We ran DD-RSH-CAM on Sr on As's site in monoclinic As2Se3 [P21/c] (on the 4e site with 3 Se neighbours at a mean 2.42 Å) (remark: this charge state isn't settled) and found that its shortest Sr–Se separation, defect charge +3 is 3.04 Å, its displacement of Sr from the lattice site in charge state +3 is 1.42 Å, its shortest Sr–Se separation, defect charge +1 is 3.05 Å, its displacement of Sr from the lattice site in charge state +1 is 1.25 Å, its shortest Sr–Se separation, defect charge -1 is 2.97 Å and its displacement of Sr from the lattice site in charge state -1 is 0.79 Å.